Within TPSS, CMoNTa (P3m1, #156) is found to have a DOS within ~0.4 eV of EF of 0.310 states/eV per atom.